Calculated properties

When LaRuAl4Si2 (space group No. 123) is calculated with r2SCAN meta-GGA, the width of the photon-energy range with hyperbolic dispersion is 0.00 eV and the average interband dielectric loss factor ε″ over the 800–2500 nm band is 38.

When PdTeSe (space group No. 11) is calculated with r2SCAN meta-GGA, the width of the photon-energy range with hyperbolic dispersion is 0.00 eV and the average interband dielectric loss factor ε″ over the 800–2500 nm band is 47.

When MgAu4Al3 (space group I4/mmm) is calculated with r2SCAN meta-GGA, the width of the photon-energy range with hyperbolic dispersion is 0.00 eV and the average interband dielectric loss factor ε″ over the 800–2500 nm band is 48.

We ran r2SCAN meta-GGA on La2Ag6Al9 (space group No. 191) and found that its width of the photon-energy range with hyperbolic dispersion is 0.00 eV and its average interband dielectric loss factor ε″ over the 800–2500 nm band is 43.

We ran r2SCAN meta-GGA on Ba4N12Te (space group No. 148) and found that its width of the photon-energy range with hyperbolic dispersion is 0.00 eV and its average interband dielectric loss factor ε″ over the 800–2500 nm band is 11.

We ran r2SCAN meta-GGA on La2Ag2Zn3 (space group No. 12) and found that its width of the photon-energy range with hyperbolic dispersion is 0.00 eV and its average interband dielectric loss factor ε″ over the 800–2500 nm band is 54.

When Sr2CaAl2Ge2 (space group No. 71) is calculated with r2SCAN meta-GGA, the width of the photon-energy range with hyperbolic dispersion is 0.47 eV and the average interband dielectric loss factor ε″ over the 800–2500 nm band is 7.5.

We ran r2SCAN meta-GGA on La2Pd3GeSi4 (space group P-4m2) and found that its width of the photon-energy range with hyperbolic dispersion is 0.00 eV and its average interband dielectric loss factor ε″ over the 800–2500 nm band is 33.

We ran r2SCAN meta-GGA on MgPd2In2 (space group No. 164) and found that its width of the photon-energy range with hyperbolic dispersion is 0.00 eV and its average interband dielectric loss factor ε″ over the 800–2500 nm band is 13.

When SrMgRh (space group No. 62) is calculated with r2SCAN meta-GGA, the width of the photon-energy range with hyperbolic dispersion is 0.00 eV and the average interband dielectric loss factor ε″ over the 800–2500 nm band is 31.

When LaY4Al5 (space group No. 123) is calculated with r2SCAN meta-GGA, the width of the photon-energy range with hyperbolic dispersion is 0.00 eV and the average interband dielectric loss factor ε″ over the 800–2500 nm band is 26.

When LaZn3Ga3 (space group No. 11) is calculated with r2SCAN meta-GGA, the width of the photon-energy range with hyperbolic dispersion is 0.00 eV and the average interband dielectric loss factor ε″ over the 800–2500 nm band is 47.